scandium tantalum indium arsenide (ScTaIn₂As₂) [F222], +0.75% biaxial strain in the (001) plane by PW91 => density of states within about 0.2 eV of the Fermi level 0.536 states/eV per atom, energy relative to the unstrained cell 1.198 meV/atom, mean in-plane stress, positive in tension 1.242 GPa